| compound | space group | system | method | remark | result |
|---|---|---|---|---|---|
| rock salt-type GaN:Sc (8.33% of cations) | - | relaxed lattice parameters and positions (zero stress), one Ga$_{44}$Sc$_{4}$N$_{48}$ SQS, no configurational averaging | r2SCAN+rVV10 | - | average Bader charge per Ga atom 1.75 e; average Bader charge per Sc atom 1.93 e; average Bader charge per N atom -1.76 e |
| the gas-phase reaction InEtCl2 → InEtCl + Cl | - | - | PBE0-D3(BJ) | - | In-Cl bond length to the leaving ligand in the reactant 2.332 Å; overall Wiberg-Mayer bond order between the leaving ligand and the rest of the complex 0.88; relaxed force constant of the dissociating bond 196 N/m; atoms-in-molecules (AIM) charge on the leaving ligand in the reactant -0.61 e; non-ZPE-corrected dissociation energy to fragments in their unrelaxed geometries 393 kJ/mol |
| CaCd$_{2}$ | #74 | crystal structure from r²SCAN, cell edges a, b, c in order of increasing length | GGA-PBEsol | - | G/A (ballistic) across (001) 0.519 ×10¹⁵ S/m²; G/A (ballistic) across (100) 0.491 ×10¹⁵ S/m²; G/A (ballistic) across (010) 0.546 ×10¹⁵ S/m²; G/A (ballistic) across (110) 0.518 ×10¹⁵ S/m²; G/A (ballistic) across (101) 0.515 ×10¹⁵ S/m²; G/A (ballistic) across (011) 0.542 ×10¹⁵ S/m² |
| SrCu$_{2}$Ga | #166 | (0001)-oriented single crystal, current direction [11$\bar{2}$0], completely diffuse boundary scattering at the surfaces | r2SCAN + a Boltzmann size-effect model | not checked against measurements; its bulk resistivity comes from a calculation that missed its lab check | resistivity at 295 K for a film thickness of 5 nm 12.2 micro-ohm cm; resistivity at 295 K for a film thickness of 10 nm 11.1 micro-ohm cm; resistivity at 295 K for a film thickness of 20 nm 10.6 micro-ohm cm |
| one iridium atom on an unsupported 1H-WS$_{2}$ monolayer with two neighbouring columns of sulfur removed | - | adatom at its adsorption site, supercell with 77 sheet atoms | HSE06+rVV10 on r2SCAN+rVV10 geometries | - | HOMO energy referenced to vacuum at the atom-bearing face -5.71 eV; lowest unoccupied molecular orbital (LUMO) energy with respect to the vacuum on the atom's side of the sheet -4.75 eV |
| Co(tmeda)(CH3)Cl adsorbed on Al/Co-terminated CoAl(110) | - | tmeda: tetramethylethylenediamine | rev-vdW-DF2 | some starts fell apart, so it may be short-lived | shortest adsorbate-to-substrate Co–Al bond distance 2.39 Å; shortest bond from adsorbate Co to surface Co 2.69 Å; shortest adsorbate-to-substrate C–Co bond distance 2.04 Å; shortest adsorbate-to-substrate C–Al bond distance 2.51 Å; shortest adsorbate-to-substrate H–Co bond distance 1.59 Å; shortest adsorbate-to-substrate Cl–Co bond distance 2.31 Å |
| TiSi(210) surface reaction SiCl$_{2}$N(CH$_{3}$)$_{2}$* → SiClN(CH$_{3}$)$_{2}$* + Cl* (Si-terminated slab, cell edges b < c < a) | - | - | harmonic transition-state theory on RPBE//rev-vdW-DF2 | - | log10 of the forward rate constant in s⁻¹ at 200 °C 12.4; log10 of the forward rate constant in s⁻¹ at 300 °C 12.5; log10 of the forward rate constant in s⁻¹ at 400 °C 12.5; base-10 logarithm of the per-site reverse rate constant in s⁻¹ at 300 °C and unit coverages 9.1 |
| MnP-type NiSi | #62 | Ni-vacancy-assisted migration of Ni-site Co, path: the lowest for long-range travel along one line | RPBE | a rival form or path lies close; not checked against measurements | lowest principal value of the elastic dipole difference, saddle point minus orientation-averaged ground state (positive = expansive) -2.4 eV; middle principal value of the elastic dipole difference between the transition state and the orientational average of the ground state, positive for expansion 0.6 eV; highest principal value of the activation elastic dipole tensor (saddle point minus orientation-averaged ground state, positive for expansion) 9.5 eV |
| clean m-HfO$_{2}$($\bar{1}$11) | - | C atom (in C5H7O2; bonded to 3 H and C; one of 2 alike) of reacted acetylacetone (enol) (split into C5H7O2 (on Hf) and H (on O)), surface coverage 0.76 nm⁻² | HSE06 ΔSCF on r2SCAN+rVV10 geometries | its lab check passed, but had no case like this; other products may be lower | E$_{B}$(C 1s) (adsorbate-free surface E$_{vac}$ = 0, calibrated to one experimental line) 290.30 eV |
| a-Al$_{2}$O$_{3}$ with a surface OH coverage of 7.2 per nm² | - | MoO2Cl2 adsorbed on a full inhibitor layer of methanesulfonic acid (bound by MeSO3H + OH* → CH3SO3* + H2O; 3.6 per nm²), 1.11 nm² surface unit cell | HSE06-D3(BJ)//r2SCAN+rVV10 | not checked against measurements; one patch of a glass that a learned potential made; the slab has a lower form | adsorption energy for molecular (undissociated) adsorption, negative if favorable -1.04 eV |
| As$_{2}$Se$_{3}$ | #12 | H$_\text{i}$ defect | HSE06 | a lower state may be missing; this method missed its lab check | q$_{max}$ (stable charge states) 1 e; q$_{min}$ (lowest stable charge state) -1 e |
| intralayer Mo interstitial in free-standing monolayer 2H-WSe$_{2}$ | - | - | HSE06 | the same atoms are lower as another defect; such values missed their lab check | E(1+/0) - E$_{VBM}$ 0.55 eV; E$_{CBM}$ - E(1+/0) 1.53 eV; defect level ε(+1/0) with respect to the vacuum level -4.93 eV; E(0/1-) - E$_{VBM}$ 1.83 eV; E$_{CBM}$ - E(0/1-) 0.25 eV; defect level ε(0/-1) with respect to the vacuum level -3.65 eV |
| heavily doped Ge (Fd-3m) with Te substituting for 1.56% of the host atoms (6.8×10²⁰ cm⁻³) | - | periodically doped with neutral impurities, r2SCAN cell parameters from before doping, excluding SOC, CB edge read at the L point | TASK on r2SCAN geometries | the same calculation in HSE06 missed its lab check; the band edge that is followed isn't the host's outermost in this method | calculated band-gap change ΔE$_{g}$ for jellium electron doping of the pure host to the same carrier concentration -0.024 eV |
| AlHMe2 adsorbed on bare NiAl(110) | - | 1.08 intact molecules per nm² | r2SCAN+rVV10 | partly dissociated, with a bond stretched by over 18% | adsorbate net charge from Bader analysis 0.26 e; Φ(with adsorbate) − Φ(without adsorbate) -0.16 eV |
| interstitial molecular N$_{2}$ in amorphous indium zinc oxide (In:Zn = 5:1) | - | at a void-edge site hosting molecular N$_{2}$ at q = 0, one N coordinated to In at 2.53 Å, the other not metal-coordinated, E$_{F}$ = E$_{C}$, N$_{2}$ gas reference | HSE06 | a learned potential made the glass; not checked against measurements; without dispersion; one site in one model | energy of formation for charge state 0 1.24 eV |
| nitrogen adatom on a clean ruthenium (0001) surface | - | coverage of 0.99 nm⁻² | r2SCAN+rVV10 | - | adsorbate net charge from Bader analysis -0.92 e; Φ(with adsorbate) − Φ(without adsorbate) 0.06 eV; adsorbate magnetic moment, Hirshfeld spin analysis, magnitude 0.00 μB |